DFT results

Randomly distributed substitutional Pd on Al sites in scandium trialuminide [Pm-3m, #221] (12.0 defects per 100 lattice sites, i.e. 16% of the Al sublattice) was studied in PBEsol, where its typical nearest-neighbor distance d(Pd–Pd) equals 2.98 Å, its typical interatomic distance from palladium to the closest scandium atom equals 2.86 Å, its typical interatomic distance from palladium to the closest aluminum atom equals 2.73 Å, its typical nearest-neighbor distance d(Sc–Sc) equals 3.97 Å, its typical interatomic distance from scandium to the closest aluminum atom equals 2.83 Å and its typical nearest-neighbor distance d(Al–Al) equals 2.80 Å.